LaYGaAl (F-43m), Zn substituting for Al, 1 in 16 / DFT (r2SCAN) / ΔE_sub: -0.02 eV
GaAl4P2As3 (I-4m2), (100) surface, 4.0 Å film / GAM / calculated smallest direct gap: 2.155 eV
BeZn3S4 (I-42m), B substituting for Zn (site 1 of 2), 1 in 15 / DFT (r2SCAN) / length of lattice vector a: 5.198 Å / lattice parameter c: 10.53 Å / average distance from the impurity site to the 4 nearest atoms: 2.021 Å / per-atom volume change ΔV/V_0: -2.039 %
Ca2Pd2Ga (C2/c), (010) surface, 5.6 Å film / hybrid DFT (HSE06) / density of states within about 0.2 eV of the Fermi energy: 0.447 states/eV per atom